* omega-zirconium(0001) surface, 5.2 Å film: GGA-PBEsol work function Φ 3.84 eV [experiment: Zr (hcp, P63/mmc): work function 4.1 eV (298.15 K)]
* Li4Ag2InBi in R3m, (11-20) surface, 4.6 Å film: RPBE work function Φ 3.09 eV